Calculated properties

When La2TiZnTa2O2 in P-4m2 is calculated with HSE06 (remark: without LO-TO splitting), the highest zone-center phonon is 513 cm⁻¹.
We ran HSE06 on AgAuIn2Te4 in I-4 and found that its calculated smallest direct gap is 0.477 eV.
We ran MACE-MPA-0 (machine-learned potential) on PtDySb in I4̄m2 (at 3 GPa) and found that its volume is 23.2 Å³ per atom.
We ran B1WC on Zr₂HfS₅Te in P1 (P1 order with 56% unlike pairs) (remark: doubtful: it includes the strain energy of another functional's geometry) and found that its energy relative to the P1 order with 67% unlike pairs is 0.495 meV/atom.
We ran PET-OMat-S (machine-learned potential) on Cr5Ge3C in P63/mcm and found that its volume is 12.0 Å³ per atom.
When CdHg2S3 in Cc is calculated with Stillinger-Weber (force field), the volume is 25.0 Å³ per atom.
We ran PBEsol on ordered Cd₀.₂Hg₀.₈Se₀.₂Te₀.₈ in Imm2 (-2% biaxial strain in the (001) plane) and found that its volume is 32.7 Å³ per atom.
We ran PBEsol on In3Ga3Al4P6Sb4 in Cm and found that its volume is 25.1 Å³ per atom.
We ran HSE06 on Ti5Mo in P-3m1 and found that its calculated band gap is 0.00 eV.
When CH₄N₂Se in P4̄2₁m (+3% biaxial strain in the (001) plane) is calculated with MACE-MPA-0+D3(BJ) (machine-learned potential), the volume is 14.1 Å³ per atom.
We ran evGW0@PBEsol on La₂MgTe₄ in R3̄m and found that its calculated smallest direct gap is 2.700 eV.
When ordered Fe₂In₀.₅Ga₀.₅N in P6̄m2 is calculated with LDA, the density of states within about 0.2 eV of the Fermi level is 0.977 states/eV per atom, the spin polarisation near the Fermi level is -22.61 % and the largest spin moment on one atom is 0.131 μB.